Task: estimate the HSE06 on r2SCAN geometries result for an In atom (bonded to 6 O; 3.57 Å from the defect) at interstitial H (charge -1; as H on metal; nearest metals Zn at 1.6 Å, In at 2.0 Å, In at 3.3 Å, Ga at 3.4 Å and In at 3.6 Å) in amorphous In-Ga-Zn oxide (In:Ga:Zn = 2:2:1) (remark: such values missed their lab check, which had only other elements; a learned potential made the glass; usually not the lowest form at this charge; includes a lasting rearrangement of the glass).
Answer: quadrupole coupling C_Q of ¹¹⁵In 165 MHz

Task: estimate the r2SCAN with semicore states result for an In atom (bonded to 5 O at 2.11 to 2.18 Å) in amorphous In-Ga-Zn oxide (In:Ga:Zn = 2:1:1) (defect-free, quenched sample 4) (remark: such values missed their lab check, which had only other elements; a learned potential made the glass).
Answer: quadrupole coupling C_Q of ¹¹⁵In 300 MHz

Q: What does LAK on r2SCAN geometries give for an In atom (bonded to 6 O; 2.57 Å from the defect) at interstitial H (charge +1; as a hydroxyl; nearest metals In at 2.6 Å, In at 2.6 Å, In at 2.7 Å, In at 3.1 Å and In at 3.3 Å) in amorphous form of In$_2$O$_3$ (remark: such values missed their lab check, which had only other elements; a learned potential made the glass; the sign means little, as η is near 1)?
A: The quadrupole coupling C_Q of ¹¹⁵In is -137 MHz.

Task: estimate the r2SCAN meta-GGA result for an In atom (bonded to 5 O; 3.19 Å from the defect) at an O vacancy holding one H (charge -1; as H on metal; the missing O was bonded to 2 In and 1 Ga; nearest metals Ga at 1.7 Å, In at 2.1 Å, Zn at 2.7 Å, In at 3.4 Å and Zn at 3.5 Å) in a-InGaZnO (In:Ga:Zn = 4:2:3) (remark: such values missed their lab check, which had only other elements; a learned potential made the glass; it may ionize in a larger cell; metals trap two of the electrons, and in HSE06 such forms are almost never as stable as charge +1; includes a lasting rearrangement of the glass).
Answer: quadrupole coupling C_Q of ¹¹⁵In 216 MHz and field-gradient asymmetry η 0.63

Q: What does LAK on r2SCAN geometries give for an In atom (bonded to 5 O; 3.73 Å from the defect) at interstitial H (charge -1; as a hydroxyl; nearest metals In at 2.6 Å, Ga at 2.7 Å, In at 2.7 Å, In at 3.1 Å and Zn at 3.2 Å) in amorphous In-Ga-Zn oxide (In:Ga:Zn = 10:1:1) (remark: such values missed their lab check, which had only other elements; a learned potential made the glass; metals trap two of the electrons, and in HSE06 such forms are almost never as stable as charge +1; includes a lasting rearrangement of the glass)?
A: The quadrupole coupling C_Q of ¹¹⁵In is -152 MHz.

Q: What does r2SCAN meta-GGA give for an In atom (neighbours O at 2.18, 2.18, 2.23, 2.25, 2.25 and 2.32 Å; nearest metal Ga at 3.05 Å; 2.59 Å from the defect) at interstitial H (charge +1; as a hydroxyl; nearest metals In at 2.6 Å, In at 2.6 Å, In at 2.7 Å, In at 3.1 Å and In at 3.3 Å) in a-InGaZnO (In:Ga:Zn = 3:1:2) (remark: such values missed their lab check, which had only other elements; a learned potential made the glass)?
A: The quadrupole coupling C_Q of ¹¹⁵In is 120 MHz and the field-gradient asymmetry η is 0.62.

Q: What does HSE06 on r2SCAN geometries give for an In atom (bonded to 6 O; 3.83 Å from the defect) at an O vacancy (charge +2; the missing O was bonded to 1 In and 3 Zn; nearest metals Zn at 1.9 Å, In at 2.1 Å, Zn at 2.2 Å, Zn at 3.1 Å and Zn at 3.2 Å) in amorphous In-Zn oxide (In:Zn = 1:1) (remark: such values missed their lab check, which had only other elements; a learned potential made the glass)?
A: The quadrupole coupling C_Q of ¹¹⁵In is -121 MHz.

Task: estimate the LAK on r2SCAN geometries result for an In atom (with a share of the trapped electrons; neighbours O at 2.11, 2.25, 2.34 and 2.50 Å; nearest metal In at 3.25 Å; 2.19 Å from the defect) at an O vacancy (charge 0; the missing O was bonded to 1 In, 1 Ga and 1 Zn; nearest metals Zn at 2.2 Å, In at 2.2 Å, Ga at 2.6 Å, Zn at 3.2 Å and Zn at 3.3 Å) in amorphous InGaZnO4 of low density (5.53 g/cm³) (remark: such values missed their lab check, which had only other elements; a learned potential made the glass; it may ionize in a larger cell).
Answer: quadrupole coupling C_Q of ¹¹⁵In -270 MHz and field-gradient asymmetry η 0.39